Within r²SCAN+rVV10, Si2H6 adsorbed on GaN(0001) with NH2 on 3/4 of the top Ga atoms and NH3 on the remaining 1/4 (associative (non-dissociative) adsorption at 0.95 nm⁻²) (remark: the slab has an unscreened polarization field) is found to have a min. nonbonded d(Si···N), Si in adsorbate, N in surface of 3.50 Å, a largest change in Si-Si bond length on adsorption of 0.010 Å and a largest adsorption-induced change in Si-H bond length of 0.002 Å.